- a-SiO2 with 4.1 F atoms/nm², etch step (*O)SiF3 + HF(g) + HF(g) → *OH + HF(g) + SiF4(g) (HF breaking the last Si-O back bond, with a second HF as the proton's relay; once the site has reacted with 2 HF), Si site, reactant r(Si-F) = 1.56, 1.57, 1.57 Å and r(Si-O) = 1.60 Å, rupture of the 1.60 Å bond, A_cell = 1.45 nm²: rev-vdW-DF2//r2SCAN+rVV10 (remark: r2SCAN+rVV10 missed its lab check on barriers; one patch of a glass that a learned potential made; one site of one small amorphous model; the surface is metastable, as it has a lower form) activation energy from the adsorbed state 1.22 eV, ΔE‡ measured from the separated reactants 0.25 eV, E(TS) − E(adsorbed products) 0.74 eV